First-principles data

AgAt in Fm-3m
functional: the relaxation of a second structure type (r²SCAN+rVV10)
theoretical Eg^KS(zinc-blende phase) − Eg^KS(initial phase): 0.31 eV
volume difference of the zinc-blende polymorph relative to the original structure: 24.7 %

titanium monohydride (TiH) in Fm-3m
functional: the relaxation of a second structure type (r²SCAN)
theoretical Eg^KS(zinc-blende phase) − Eg^KS(initial phase): 0.00 eV
volume difference of the zinc-blende polymorph relative to the original structure: 11.0 %